Calculated properties

Ti(OiPr)4 adsorbed on a free monolayer of MoS2, with one top S in 16 missing, intact molecule, surface coverage 0.72 nm^-2 by r2SCAN+rVV10 => closest nonbonded contact between adsorbate Ti and surface S 3.40 Å, largest Ti-O bond length change, adsorbed minus free molecule 0.021 Å